First-principles data

| crystal | case | theory | remark | energy relative to the mean of the two neighbouring charge states (positive if this form is never stable) [eV] |
|---|---|---|---|---|
| a-GaZnO (Ga:Zn = 1:2) | O vacancy (charge +1; the missing O was bonded to 1 Ga and 3 Zn; nearest metals Ga at 2.0 Å, Zn at 2.1 Å, Zn at 2.3 Å, Zn at 2.4 Å and Zn at 3.5 Å) | hybrid DFT (HSE06) | not checked against measurements; a learned potential made the glass | 0.73 |
| amorphous-phase InGaZnO$_4$ | O vacancy (charge +1; the missing O was bonded to 2 In, 1 Ga and 1 Zn; nearest metals Zn at 2.2 Å, In at 2.3 Å, In at 2.3 Å, Ga at 2.5 Å and Zn at 3.3 Å) | hybrid DFT (HSE06) | not checked against measurements; a learned potential made the glass; the structure isn't a minimum in HSE06; it may ionize in a larger cell | 0.40 |
| amorphous 10:1:1 indium-gallium-zinc oxide | O vacancy (charge +1; the missing O was bonded to 4 In; nearest metals In at 2.2 Å, In at 2.2 Å, In at 2.3 Å, In at 2.3 Å and In at 3.4 Å) | hybrid DFT (HSE06) | not checked against measurements; a learned potential made the glass; it may ionize in a larger cell | 0.14 |
| a-InGaO (In:Ga = 1:2) | O vacancy (charge +1; the missing O was bonded to 4 In; nearest metals In at 2.2 Å, In at 2.3 Å, In at 2.3 Å, Ga at 3.3 Å and Ga at 3.6 Å) | hybrid DFT (HSE06) | not checked against measurements; a learned potential made the glass; it may ionize in a larger cell | 0.39 |